Computed values

Formula	Symmetry	System	Method	Result
PdNiSi2(100) surface	No. 4	9.1 Å thick	PBE	DOS near EF (about ±0.2 eV) 0.380 states/eV per atom
In2SeS	No. 156	two-dimensional crystal, 2 ML	HSE06@PBE	theoretical energy gap 1.80 eV